## zinc-blende BN, substitutional Co on the B site (CoB), charge-neutral, N↑ − N↓ = 2
HSE06 (partly with r2SCAN force constants) + T-matrix and Boltzmann transport results
remark: the same calculation in r2SCAN missed its lab check; leaves out scattering by the defect's spin or reorientation; rough, as its electronic state depends on the k-points; the force constants are rough
phonon thermal conductivity at 300 K and a defect density of 1 × 10¹⁷ cm⁻³: 898 W/(m K)
phonon heat conductivity for 1 × 10¹⁸ defects per cubic centimetre at 300 K: 849 W/(m K)
lattice thermal conductivity at 300 K for a defect concentration of 1 × 10¹⁹ cm⁻³: 634 W/(m K)
300 K lattice thermal conductivity at a defect density of 1E20 cm-3: 274 W/(m K)

## 3C-SiC, substitutional Ti on the C site (TiC), q = +1, S = 1/2, Ti displaced into an interstitial-vacancy-like configuration, without electron-phonon scattering
HSE06 (partly with r2SCAN force constants) + T-matrix and Boltzmann transport results
remark: the same calculation in r2SCAN missed its lab check on dopants that give free carriers; the defect's scattering is probably a little low; leaves out scattering by the defect's spin or reorientation; may not be converged in the phonon mesh; from a small supercell, whose images affect the defect strongly
phonon thermal conductivity at 300 K and a defect density of 1 × 10¹⁷ cm⁻³: 538 W/(m K)
phonon heat conductivity for 1 × 10¹⁸ defects per cubic centimetre at 300 K: 510 W/(m K)
lattice thermal conductivity at 300 K for a defect concentration of 1 × 10¹⁹ cm⁻³: 379 W/(m K)
300 K lattice thermal conductivity at a defect density of 1E20 cm-3: 191 W/(m K)